DFT results

[r2SCAN meta-GGA] O1 Zn1 Zr6 (11̄2) surface (space group P1̄, #2): work function Φ = 3.59 eV
[DFT (PBEsol)] Al5 Ge5 V2 (010) surface (space group Cmcm, #63): work function Φ = 4.46 eV
[r2SCAN+rVV10] Ge1 N3 Sc4 (101̄2) surface (space group P6₃/mmc, #194): work function Φ = 3.15 eV
[RPBE] Ge1 Ni1 Sb1 (001) surface (space group P2₁/c, #14), spin polarization neglected: work function Φ = 4.31 eV
[DFT (PBEsol)] Au1 Nb6 Rh1 (210) surface (space group Pm3̄, #200): work function Φ = 4.23 eV
[r2SCAN meta-GGA] In1 Pd5 Y12 (110) surface (space group Immm, #71): work function Φ = 3.39 eV
[r2SCAN meta-GGA] Ti3Ni4Ga2 (space group P-3m1), (12-33) surface, no spin: work function Φ = 4.13 eV
[r2SCAN meta-GGA] Gd1 Mg2 Rh1 (130) surface (space group Cmcm, #63): work function Φ = 3.42 eV